{"formula": "Al₂InScN₄", "sg": "R3m", "xc": "GGA-PBEsol", "ε(0)": 31.9}
{"formula": "RaPH", "sg": "R3m", "xc": "r²SCAN", "ε(0)": 13.9}
{"formula": "SnLiCsF₆", "sg": "P312", "case": "same cell size and shape as CsLiTiF₆", "xc": "r²SCAN", "ε(0)": 4.9}
{"formula": "TiMg₂O₄", "sg": "P3̄m1", "case": "strained +3% in shear between [11̄00] and [0001]", "measured": "unstrained TiMg2O4 (Fd-3m): static permittivity 14.4 (ceramic, microwave frequency)", "xc": "r²SCAN", "ε(0)": 9.6}
{"formula": "InCuSiS₄", "sg": "I4̄", "xc": "r²SCAN", "ε(0)": 9.0}
{"formula": "GaInCu₂S₄", "sg": "I4̄", "case": "same cell size and shape as Cu₂InGaSe₄", "xc": "r²SCAN", "ε(0)": 8.7}
{"formula": "HgBeS₂", "sg": "Cm", "case": "biaxially strained by +1.5% in the (001) plane", "xc": "GGA-PBEsol", "remark": "doubtful", "ε(0)": 14.0}
{"formula": "Al3PO7", "sg": "R3m", "xc": "GGA-PBEsol", "ε(0)": 7.5}
{"formula": "TiCaO₃", "sg": "R3c", "measured": "TiCaO3 (Pnma): static permittivity 160 (ceramic, at 1 kHz)", "xc": "r²SCAN", "ε(0)": 53.4}
{"formula": "ordered Cs₁.₅Rb₀.₅Se", "sg": "P4̄m2", "case": "at 0.5 GPa", "xc": "GGA-PBEsol", "ε(0)": 6.4}
{"formula": "chalcopyrite MgSiAs₂", "case": "at 1 GPa", "xc": "r²SCAN", "ε(0)": 10.7}
{"formula": "ZnCdMg₂Te₂Se₂", "sg": "Pmm2", "xc": "GGA-PBEsol", "remark": "doubtful", "ε(0)": 9.5}
{"formula": "GaSbO4", "sg": "C2/m", "xc": "r²SCAN", "ε(0)": 12.1}
{"formula": "OsSi₄P₄", "sg": "P1", "case": "+3% uniaxial strain parallel to [010]", "xc": "GGA-PBEsol", "ε(0)": 18.8}
{"formula": "AuK₄Br₂Cl", "sg": "P2/m", "case": "same cell size and shape as Rb₄AuBr₂Cl", "xc": "r²SCAN", "ε(0)": 7.6}
{"formula": "BeO2", "sg": "Pa-3", "case": "+2% biaxial strain in the (001) plane, other dimensions held", "xc": "GGA-PBEsol", "ε(0)": 17.5}
{"formula": "NbGaO₄", "sg": "I4̄", "xc": "GGA-PBEsol", "ε(0)": 4.3}
{"formula": "PbB₂ZrSO₅", "sg": "P1", "xc": "r²SCAN", "ε(0)": 19.3}
{"formula": "AlInZn₃Se₅S", "sg": "R3", "xc": "r²SCAN", "ε(0)": 9.5}
{"formula": "AlGa₂P₂As", "sg": "I4̄m2", "xc": "GGA-PBEsol", "ε(0)": 12.8}
{"formula": "SrClBr", "sg": "P4/nmm", "xc": "GGA-PBEsol", "ε(0)": 8.2}
{"formula": "LiCuSc2S4", "sg": "I-42m", "xc": "LDA", "ε(0)": 9.5}
{"formula": "GaInSrSe₄", "sg": "I222", "xc": "GGA-PBEsol", "ε(0)": 12.9}
{"formula": "Mg₅CaAs₄", "sg": "P3̄m1", "xc": "GGA-PBEsol", "remark": "doubtful", "ε(0)": 19.5}
{"formula": "Mg5S4Te", "sg": "I-4m2", "case": "+2% biaxial strain in the (001) plane", "xc": "r²SCAN", "ε(0)": 6.8}
{"formula": "Ti₂ZrZn₃N₆", "sg": "P31m", "xc": "r²SCAN", "ε(0)": 126.3}
{"formula": "CsMgAuSe2", "sg": "P2/c", "xc": "GGA-PBEsol", "remark": "doubtful: it relaxed to a cell whose proportions differ from the given one's by over 8%", "ε(0)": 10.3}
{"formula": "OsNbLiGe", "sg": "F4̄3m", "xc": "r²SCAN", "ε(0)": 40.4}
{"formula": "Zn₄P₂IBr", "sg": "I4̄", "xc": "r²SCAN", "ε(0)": 15.3}
{"formula": "ZnBeSe₂", "sg": "P4̄m2", "xc": "r2SCAN+D4", "ε(0)": 8.5}
{"formula": "Bi₂ScSbS₆", "sg": "P1", "xc": "GGA-PBEsol", "ε(0)": 34.7}
{"formula": "ordered Cs₀.₂K₀.₈H", "sg": "C2/m", "case": "-1.5% biaxial (001) strain at constant perpendicular cell length", "xc": "r²SCAN", "ε(0)": 8.1}